Computed values

compound, space group, theory, remark, formation enthalpy [eV/atom]
tetragonal Pt₂BC₂, I4/mmm, SevenNet-l3i5 (machine-learned potential), -, 0.95
trigonal CdZnS₂, P3m1, r²SCAN, doubtful: it includes the strain energy of another functional's geometry, -0.87
orthorhombic PtNiGeSi, Pmn2₁, MACE-MPA-0 (machine-learned potential), -, -0.48
Ru3Cu2, P-3m1, MACE-MPA-0 (machine-learned potential), -, 0.76
rhombohedral TaSi₄C₅, R3m, r²SCAN, doubtful: it includes the strain energy of another functional's geometry, -0.19
SnCdO2, P21/m, LDA, doubtful: it includes the strain energy of another functional's geometry, -1.19
hexagonal WSiC₂, P6₃mc, r²SCAN+rVV10+SOC, -, 0.26
monoclinic Hf₃TiS₈, P2/m, PBE+D3(BJ), -, -1.61